Computed values

Compound, Case, Functional, Remark, Result
surface obtained from the bare (111) face of bixbyite-structured In2O3 by exchanging 0.6 O per nm² for 2 F apiece, 1.78 nm² surface cell, r²SCAN+rVV10, -, highest occupied energy level of the slab with respect to vacuum -6.63 eV; CBM of the slab vs. vacuum -5.22 eV
H-passivated Si(001)-2×1, "reaction Si2Cl6(g) + H* → SiCl3* + SiHCl3(g) (exchange with a surface group; the two bonds swap partners) at a surface Ge atom next to Si, 2.36 nm² supercell", r²SCAN+rVV10, "its k-points omit Γ, so the gap may be too wide", highest occupied level of the slab relative to the vacuum level before the reaction -5.38 eV; position of the initial slab's lowest empty electronic state relative to E_vac -3.39 eV; energy of the slab's highest occupied state with respect to vacuum after reaction and desorption of any gaseous byproduct -5.53 eV
"α-quartz SiO2(0001) with 9.7 nm⁻² geminal silanols, after Cl substitution of 0.7 nm⁻² OH", 1.44 nm² surface cell, HSE06//r²SCAN+rVV10, -, highest occupied energy level of the slab with respect to vacuum -9.10 eV; CBM of the slab vs. vacuum -1.62 eV
AlN(10-10) facet whose top Al atoms each carry one NH2 and whose top N atoms each carry one H, "etch step *Al + *NH2 + HF(g) + HF(g) → *Al-F + HF(g) + NH3(g) (HF turning NH2 into NH3, with a second HF as the proton's relay), 0.93 nm² surface cell", r²SCAN+rVV10, -, "highest occupied level of the slab relative to the vacuum level before reaction -5.28 eV; lowest unoccupied orbital energy of the initial slab on the absolute vacuum scale -1.14 eV; slab HOMO energy vs. vacuum after reaction, with any gas-phase product removed -5.56 eV; bottom of the slab's unoccupied states relative to vacuum at the end of the step, with any evolved gas removed -1.39 eV"
silicon (001)-2x1 passivated with hydrogen except at the sites involved, "reaction Si3H8(g) → Si3H7* + H* (dissociative adsorption) at the two atoms of one dimer (bare Si and bare Si), 2.36 nm² supercell", r²SCAN+rVV10, "its k-points omit Γ, so the gap may be too wide", highest occupied level of the slab relative to the vacuum level before the reaction -5.15 eV; position of the initial slab's lowest empty electronic state relative to E_vac -3.98 eV
a-Al2O3 (7.2 OH/nm²), "inhibitor layer of methanesulfonic acid (bound by MeSO3H + OH* → CH3SO3* + H2O), 1.11 nm² surface unit cell, packing density 0.9 molecules/nm²", r²SCAN+rVV10, one patch of a glass that a learned potential made; the slab has a lower form, vacuum-aligned highest occupied level of the slab -6.41 eV; LUMO energy of the slab relative to the vacuum level -1.79 eV
H-terminated 4H-SiC(0001) (one H per surface Si atom), "etch step (*C)3SiF + HF(g) → (*C)2SiF2 + *CH (HF breaking the Si-C back bond), 0.98 nm² surface cell", r²SCAN+rVV10, on the hexagonally stacked one of this polytype's two terraces, "highest occupied level of the slab relative to the vacuum level before reaction -6.31 eV; lowest unoccupied orbital energy of the initial slab on the absolute vacuum scale -3.49 eV; Δμ⊥ per cell (initial surface → TS, outward positive) -0.02 e Å"
"hydroxylated rutile SnO2(110), with 4.7 terminal OH and 4.7 bridging OH per nm²", "inhibitor layer of (dimethylamino)trimethylsilane (bound by SiMe3(NMe2) + H* → SiC3H9* + C2H7N), 1.29 nm² surface unit cell, packing density 0.8 molecules/nm²", r²SCAN+rVV10, this layer may not form, vacuum-aligned highest occupied level of the slab -6.86 eV; LUMO energy of the slab relative to the vacuum level -5.11 eV
bare (100) facet of NiO, 1.38 nm² surface cell, r²SCAN+rVV10, -, highest occupied energy level of the slab with respect to vacuum -4.80 eV; CBM of the slab vs. vacuum -2.91 eV
"amorphous Si3N4 film surface with NH2 and NH site densities of 4.3 and 4.3 nm⁻², respectively", "inhibitor layer of pinacolborane (bound by HBpin + H* → BC6H12O2* + H2), 1.16 nm² surface unit cell, packing density 0.9 molecules/nm²", r²SCAN+rVV10, one patch of a glass that a learned potential made; the slab has a lower form, vacuum-aligned highest occupied level of the slab -4.36 eV; LUMO energy of the slab relative to the vacuum level -0.60 eV
"hydroxylated monoclinic HfO2(-111) with 2.3 × 10¹⁴ terminal and 2.3 × 10¹⁴ bridging OH cm⁻², after adsorbing 3.1 × 10¹⁴ HCl cm⁻²", 1.31 nm² surface cell, r²SCAN+rVV10, "a rebuilt layer, which a real surface needn't reach", highest occupied energy level of the slab with respect to vacuum -7.27 eV; CBM of the slab vs. vacuum -2.71 eV
"SiC (4H polytype, (000-1) face, H-covered)", "neutral S atom on C's site, 0.98 nm² supercell", r²SCAN+rVV10, "its k-points omit Γ, so the gap may be too wide; the dopant has lost some of that site's bonds", "highest occupied level of the slab (with S in the top atomic layer, relative to vacuum) -4.46 eV; lowest unoccupied level of the slab (with S in the top atomic layer, relative to vacuum) -1.86 eV"
bare Ge(100) slab with p(2×2) buckled dimer rows, 1.28 nm² surface cell, r²SCAN+rVV10, -, highest occupied energy level of the slab with respect to vacuum -4.97 eV; CBM of the slab vs. vacuum -4.65 eV
"a-Si2N2O (1.7 NH2 nm⁻², 3.4 OH nm⁻², 3.4 NH nm⁻²)", "etch step (*NH)2(*O)Si(OH) + H2O(g) → (*NH)(*O)Si(OH)2 + *NH2 (H2O breaking the Si-N back bond), cleavage of the 1.73 Å bond of the Si initially coordinated by O at 1.62 and 1.66 Å and N at 1.70 and 1.73 Å, cell area 1.18 nm²", r²SCAN+rVV10, "one patch of a glass that a learned potential made; one site of one small amorphous model; the surface is metastable, as it has a lower form", highest occupied level of the slab relative to the vacuum level before reaction -5.58 eV; lowest unoccupied orbital energy of the initial slab on the absolute vacuum scale -1.15 eV
clean GaP(001)-2×4 with mixed dimers, "reaction As4(g) → As4* (adsorption of a growth species), 2.36 nm² supercell", r²SCAN+rVV10, "its k-points omit Γ, so the gap may be too wide", "highest occupied level of the slab (before adsorption, relative to vacuum) -4.89 eV; lowest unoccupied level of the slab (before adsorption, relative to vacuum) -3.42 eV; highest occupied level of the slab (with the molecule adsorbed, relative to vacuum) -4.79 eV; lowest unoccupied level of the slab (with the molecule adsorbed, relative to vacuum) -3.50 eV"
clean InP(110), "reaction Si2H6(g) → SiH3* + SiH3* (dissociative adsorption; SiH3 goes to the In atom and SiH3 to the P atom) at two top atoms that surface each other across a trough (bare In and bare P), 1.47 nm² cell", r²SCAN+rVV10, "its k-points omit Γ, so the gap may be too wide", highest occupied level of the slab relative to the vacuum level before the reaction -5.61 eV; position of the initial slab's lowest empty electronic state relative to E_vac -3.66 eV